First-principles data

fcc aluminum, (110) surface, 5.7 Å thin film by PBE+D3(BJ) -> vacuum work function 4.07 eV; vs experiment: work function 4.28 eV (fcc, (110) face)
ordered Hf0.5Ti0.5Si (P2_1/m), (010) surface, 5.6 Å thin film by DFT-PBE -> mean nearest-neighbor separation 2.497 Å, slab thickness d between the centres of the outermost atoms 3.964 Å, shortest interatomic contact 2.392 Å
HgCd (R-3m), (11-20) surface, 7.1 Å film by DFT-PBEsol -> vacuum work function 4.18 eV
GeSi2N4 (Pm), C atom occupying a N lattice site (CN) (site 2 of 8), 6.25% C doping by DFT-PBEsol -> calculated largest gap near EF 1.969 eV, calculated electronic gap between occupied and empty levels 0.274 eV